First-principles data

HSE06 run on ditungsten trinitride (space group No. 8), tin-on-tungsten substitution (site 1 of 3), 1 in 12 (remark: doubtful: it includes the strain energy of another functional's geometry) finished: substitution energy = 8.2 eV
r2SCAN run on Ti4C2AsP (space group No. 187), neutral carbon-on-arsenic antisite, 32-atom cell finished: mean outward shift of the defect site's first shell of neighbours = -0.179 Å, largest shift of a host atom = 0.181 Å
rVV10 run on IrSnS4 (space group No. 10), ultrathin sheet, 1 layer finished: work function = 6.4 eV
PBEsol run on AgSeF5 (space group No. 9), neutral selenium-on-silver antisite, 28-atom cell finished: calculated widest gap near the Fermi level = 1.720 eV, calculated gap between filled and empty levels = 1.000 eV
PBEsol run on HfTi3As2P2 (space group P3m1), Se substituting for P (next to 6 Ti), 1 in 8 finished: substitution energy = 0.5 eV
r2SCAN run on Sr2Pt4Si3 (space group No. 119) finished: lattice constant a = 4.174 Å, lattice constant c = 20.11 Å, density = 9.853 g/cm³, mean distance to the nearest neighbour = 2.599 Å, shortest distance between two atoms = 2.402 Å
MACE-MPA-0 (machine-learned potential) run on HfRuNiSi2 (space group No. 119) finished: lowest optical phonon at the zone centre (negative if imaginary) = 97.12 cm⁻¹
PBEsol run on Ta4Nb3VC8 (space group P2/m), neutral Ta vacancy (site 1 of 3), 32-atom cell finished: density of states within about 0.4 eV of the Fermi level = 0.364 states/eV per atom